{"compound": "Nb2WSeS5", "space_group": "Cm", "method": "GFN1-xTB (tight binding)", "remark": "doubtful: it includes the strain energy of another functional's geometry", "ΔH_mix relative to Nb2WSe6 (C2/m) and Nb2WS6 (C2/m) [meV/atom]": -8.632}
{"compound": "monoclinic Nb2WSe4S2", "space_group": "Cm, monoclinic", "method": "GFN1-xTB (tight binding)", "remark": "doubtful: it includes the strain energy of another functional's geometry", "ΔH_mix relative to Nb2WSe6 (C2/m) and Nb2WS6 (C2/m) [meV/atom]": -37.05}